DFT results

At the DFT-r2SCAN level, Ti2Au2AlTl (P-4m2) shows a directional harmonic mean hole mass ⟨1/mh*⟩⁻¹ of 0.928 m₀, a shear modulus (VRH average) of 47.72 GPa, an E_VRH of 126.5 GPa, a c11 of 195.1 GPa and a c12 of 70.67 GPa. At the DFT-r2SCAN level, BaSiN2 (I-42d) shows a directional harmonic mean hole mass ⟨1/mh*⟩⁻¹ of 0.743 m₀.